Simulation summary

Task: estimate the r2SCAN+rVV10//rev-vdW-DF2 result for the reaction Ru(acac)2(CO)2* + O* → Ru(CH3C(O)CHC(CH2)O)(acac)(CO)2* + OH* on Ru(10-11) (acac: acetylacetonate) (remark: this method puts whole depositions too far uphill).
Answer: ΔrE for separately adsorbed species -0.32 eV

Q: What does r2SCAN+rVV10//rev-vdW-DF2 give for bond cleavage in HCOOH* to yield HCOO* and H* on Rh(111) with an acetylacetonate adlayer of 1.9 ligands nm⁻² (1.57 nm² cell, acac: acetylacetonate) (remark: not checked against measurements; the slab's lower magnetic state isn't used)?
A: The ΔrE for separately adsorbed species is -0.70 eV.

Q: What does r2SCAN+rVV10//rev-vdW-DF2 give for dissociation of adsorbed Ir(CF3C(O)CC(CF3)O) into Ir* and CF3C(O)CC(CF3)O* on Ir(100) (remark: this method puts whole depositions too far uphill)?
A: The ΔrE for separately adsorbed species is -0.06 eV.